Calculations on a SbP2O7(110) slab (P2_1/c) with DFT (r2SCAN) (remark: perhaps lowered by a distortion) yield a surface energy per unit area of 0.95 J/m^2.
With r2SCAN+rVV10, we obtain for the (01-18) surface of BiSbTe3 (R3m) a surface energy per unit area of 0.35 J/m^2.
Calculations on a sulvanite-type copper vanadium selenide(311) slab with DFT (r2SCAN) (remark: may be polar) yield a surface energy per unit area of 0.61 J/m^2.
With DFT (r2SCAN), we obtain for the (111) facet of NbMo4 intermetallic (C2/m) a surface energy per unit area of 2.90 J/m^2.
Calculations on the (012) facet of Ag3Au2Sn intermetallic (Fddd) with DFT (r2SCAN) yield a surface energy per unit area of 0.78 J/m^2.
Calculations on the (112) facet of Pd8Sn2Ge (palladium tin germanide) (P4/mmm) with DFT (r2SCAN) yield a surface energy per unit area of 1.39 J/m^2.
Calculations on the (105) facet of ThRu2Ge2 (thorium ruthenium germanide) (I4/mmm) with r2SCAN+rVV10 yield a surface energy per unit area of 1.80 J/m^2.
Calculations on the (0001) facet of cadmium indium sulfide (CdIn2S4) (P-3m1) with r2SCAN+rVV10 yield a surface energy per unit area of 0.14 J/m^2.
Calculations on the (11-20) surface of CuSn2Sb3 (P3m1) with r2SCAN+rVV10 yield a surface energy per unit area of 0.40 J/m^2.
With DFT (r2SCAN), we obtain for the (211) surface of Sc4MgIn3 (I4/mmm) a surface energy per unit area of 1.28 J/m^2.
Calculations on the (102) facet of BaPb2Bi2 intermetallic (I4/mmm) with r2SCAN+rVV10 (remark: perhaps lowered by a distortion) yield a surface energy per unit area of 0.48 J/m^2.
Calculations on the (001) facet of YNi3Si2 (yttrium nickel silicide) (C2/m) with DFT (r2SCAN) yield a surface energy per unit area of 1.97 J/m^2.
Calculations on a La3NTe3(001) slab (Pnma) with DFT (r2SCAN) yield a surface energy per unit area of 0.32 J/m^2.
Calculations on the (321) facet of vanadium (V) (Im-3m) with DFT (r2SCAN) yield a surface energy per unit area of 2.89 J/m^2. As measured, V (bcc, Im-3m) has a mean surface energy of 2.5 J/m².
With DFT (r2SCAN), we obtain for the (01-15) surface of Ba3CdO4 (R-3c) (remark: perhaps lowered by a distortion) a surface energy per unit area of 0.56 J/m^2.
Calculations on the (0001) facet of CaGaGe (calcium gallium germanide) (P6_3/mmc) with DFT (r2SCAN) yield a surface energy per unit area of 0.90 J/m^2.
With r2SCAN+rVV10, we obtain for the (203) facet of MgTiIn2 intermetallic (P4/mmm) a surface energy per unit area of 0.99 J/m^2.
With r2SCAN+rVV10, we obtain for the (101) surface of Al2CS (I-42d) (remark: may be polar) a surface energy per unit area of 2.00 J/m^2.
Calculations on an In4Sb3Se(211) slab (I-42m) with r2SCAN+rVV10 yield a surface energy per unit area of 0.41 J/m^2.
With DFT (r2SCAN), we obtain for the (01-12) facet of Sc3IrZn2 intermetallic (P-3m1) a surface energy per unit area of 1.54 J/m^2.
Calculations on a Ba3TeO4Br2(013) slab (Amm2) with DFT (r2SCAN) yield a surface energy per unit area of 0.43 J/m^2.
With DFT (r2SCAN), we obtain for the (311) facet of Sm2MgSe4 (samarium magnesium selenide) (Fd-3m) a surface energy per unit area of 0.64 J/m^2.
With DFT (r2SCAN), we obtain for the (510) facet of Fe7Ge3 (iron germanide) (C2/m) a surface energy per unit area of 1.42 J/m^2.
With DFT (r2SCAN), we obtain for an In4GeSe4(210) slab (Pa-3) a surface energy per unit area of 0.52 J/m^2.